First-principles data

1. Cd2Mg7ZnTe10 (space group Pm): LDA (remark: doubtful: it includes the strain energy of another functional's geometry) energy of mixing from CdZn4Te5 and CdMg4Te5 in the R3m structure 5.981 meV/atom